Simulation summary

rVV10 predicts that a 2D slab of monoclinic InAlCl6 [C2, #5] (4-layer slab) has an ionization potential of 7.93 eV.